Computed values

| formula | symmetry | system | method | result |
|---|---|---|---|---|
| Y$_2$Co$_6$Al$_3$B | P$\bar{6}$m2 | -2% uniaxial strain along [0001] | r2SCAN meta-GGA | density of states within about 0.4 eV of the Fermi level 0.678 states/eV per atom; largest spin moment on one atom 0.802 μB |
| RuPdPt6Ge4 | Pm | - | optPBE-vdW | density of states within about 0.4 eV of the Fermi level 0.363 states/eV per atom |